First-principles data

α-cristobalite SiO₂(101) with a single-silanol density of 4.9 nm⁻², gain peak (mostly the symmetric N-H stretch of NH2 bonded to Hf) in the infrared difference spectrum (after less before, reacting groups only, field normal to the surface, 20 cm-1 line width) of the step O-HfCl3* + NH3 → O-HfCl2(NH2)* + HCl (earlier: HfCl4 binds at O-H and loses Cl as HCl), 1.6 nm² surface cell by r2SCAN+rVV10 (remark: such values missed their lab check in r2SCAN+rVV10; the product may have lower forms) → harmonic wavenumber 3477 1/cm
the Σ83 (735)[11-2] symmetric tilt grain boundary in diamond-cubic Si by HSE06 (remark: not checked against measurements; the cut leaves faces that lie above the crystal's plain ones) → work of separation 2.58 J/m²
polar o-phase of ZrO₂ (Pca2₁), (101)-oriented film, -2% biaxial strain by r2SCAN (remark: not checked against measurements) → a lattice parameter 5.284 Å, cell parameter b 4.970 Å, lattice parameter c 5.093 Å
amorphous InGaZnO4, Zn atom (bonded to 4 O; 2.10 Å from the defect) at interstitial H (charge -1; as a hydroxyl; nearest metals Zn at 2.1 Å, Ga at 2.4 Å, In at 2.5 Å, Zn at 2.6 Å and Zn at 2.7 Å) by LAK on r2SCAN geometries (remark: such values missed their lab check; a learned potential made the glass; metals trap two of the electrons, and in HSE06 such forms are almost never as stable as charge +1; includes a lasting rearrangement of the glass) → QCC C_Q for Zn-67 21.4 MHz